DFT results

Ba₂Ru₃O₉(OH) in #19; r²SCAN; depth of the other spin channel's band edge below the valence band maximum: 0.14 eV; CBM offset between the two spin channels: 0.21 eV
YbP₅O₁₄ in #15; r²SCAN; depth of the other spin channel's band edge below the valence band maximum: 0.19 eV; CBM offset between the two spin channels: 4.94 eV